Within WC, a (10-10) film of SrLa2Cu6 (about 13 Å thick ({11-20} on the underlying hexagonal axes), with Ni for the outermost Cu) is found to have a near-Fermi-level density of states (DOS, window half-width ≈ 0.2 eV) of 0.452 states/eV per atom.
Within LDA, tetragonal In5YCa4 (P4/mmm) is found to have a near-Fermi-level density of states (DOS, window half-width ≈ 0.2 eV) of 0.495 states/eV per atom.
hexagonal Al3PtMg3Ge2 (P-62m) was studied in LDA, where its near-Fermi-level density of states (DOS, window half-width ≈ 0.2 eV) equals 0.208 states/eV per atom.
Within PBEsol, a (100)-oriented monoclinic ordered PdSe0.5S1.5 surface (P21) (11.5 Å film) is found to have a near-Fermi-level density of states (DOS, window half-width ≈ 0.2 eV) of 0.303 states/eV per atom.